Calculations on thallium incorporated on the indium sublattice in Mg7In2Ga2 [C2/m] (on 1 of 6 sublattice sites) with r2SCAN yield a cell parameter a of 6.966 Å, a b of 8.512 Å, a lattice parameter c of 8.485 Å, an average nearest-neighbor distance at the 13-coordinate dopant site of 3.263 Å and a relative variation of the volume per atom of 0.314 %.

With HSE06, we obtain for ordered Mn3Ge0.5Sn0.25Si0.25 [Fm-3] a net magnetization of 2.9 Bohr magnetons per atom.

Calculations on a neutral selenium vacancy (site 6 of 7) in TaW3Se7Te [P3m1] (48 atoms/cell) with rVV10 yield an electronic DOS in a window of about ±0.4 eV centered on the Fermi energy of 0.307 states/eV per atom.

Calculations on antimony incorporated on the tantalum sublattice in A15 Ta3Sn (on 1 of 24 sublattice sites) with PBEsol yield an electronic DOS in a window of about ±0.4 eV centered on the Fermi energy of 0.794 states/eV per atom.

Calculations on TiNb5Mo6 [Immm] with r2SCAN yield an electronic DOS in a window of about ±0.4 eV centered on the Fermi energy of 0.861 states/eV per atom.

With PBEsol, we obtain for the Ti2NbSn(110) surface [Cmcm] (slab thickness = 10.4 Å) a theoretical energy band gap of 0.0 eV.

Calculations on the Pt4Ag(10-11) surface [R-3m] (slab thickness = 4.8 Å) with vdW-DF-C09 yield a theoretical energy band gap of 0.0 eV.

With rVV10, we obtain for HfTaS3Se [Pm] a theoretical energy band gap of 0.0 eV.